At the RPBE level, diffusion of the Ti vacancy along the Σ13 (510)[001] symmetric tilt grain boundary in rock-salt TiN (remark: not checked against measurements) shows a segregation energy from the same defect in bulk TiN (negative if bound) of -0.52 eV.